Hf4Si4TeS3 (I4mm, no. 107) by PET-OMat-S (machine-learned potential) (remark: doubtful: it relaxed to a cell whose proportions differ from the given one's by over 8%) -> V/N 19 Å^3/atom
SrCa2Te3 (Immm), (010) surface, 9.6 Å film by r²SCAN+D3(BJ)-ATM -> calculated min. direct gap 2.216 eV
CuCNS (P63mc), Al substituting for Cu, 1 in 18 by DFT (r2SCAN) -> total spin magnetic moment of the cell 2 μ_B, largest single-site spin moment (m_max) 0.075 μ_B
ScNiSi3 (Cmmm, no. 65), (100) surface, 7.6-Å-thick slab by BEEF-vdW -> mean density of states in a window of roughly ±0.2 eV centred on EF 0.484 states/eV per atom
CaHf2Ir2 (I4/mmm, no. 139), (100) surface, 4.4-Å-thick slab by DFT-PBEsol -> surface energy per unit area 1.6 J/m^2
full-Heusler HfNi2Sn (Fm-3m), (110) surface, 8.8 Å film by DFT (r2SCAN) -> average nearest-neighbor distance ⟨dNN⟩ 2.606 Å, slab thickness between the outermost nuclei 6.960 Å, min. internuclear distance 2.579 Å
SrMg2Ag2Sn2 (R-3m, no. 166) by DFT (r2SCAN) -> mean density of states in a window of roughly ±0.4 eV centred on EF 0.221 states/eV per atom
Ga6AlP5As2 (Cm, no. 8), neutral arsenic monovacancy (site 2 of 2), calculated in a cell of 42 atoms by DFT-PBEsol (remark: doubtful) -> total spin magnetic moment of the cell 0.193 μ_B, largest single-site spin moment (m_max) 0.027 μ_B